In₂Ga₂STe₅ (space group Cm), (010)-oriented surface, 6.2 Å thick film by HSE (remark: doubtful: the cells may differ in a second way, such as a distortion that only some of them made, so their differences needn't come from the stated change) -> calculated smallest direct gap 1.959 eV
MgCdZnSe3 (space group Imm2) by HISS -> calculated smallest direct gap 2.707 eV